First-principles data

compound, functional, electronic density of states near the Fermi level (within about 0.2 eV) [states/eV per atom], average vF [10⁵ m/s]
B1 lanthanum monosulfide, r2SCAN meta-GGA, 0.545, 7.351